amorphous HfO2 with 6.7 OH per nm², reaction [C6H6N]* + Hf(NO3)4 → NO3* + [C6H6N]Hf(NO3)3 at a full inhibitor layer of aniline (bound by aniline + OH* → C6H6N* + H2O; 4.2 per nm²), 1.19 nm² cell
functional: r2SCAN+rVV10
remark: not checked against measurements; one patch of a glass that a learned potential made
ΔE_rxn (separated reactants → adsorbed products): -0.92 eV
net reaction energy with reactants and products at infinite separation: 0.78 eV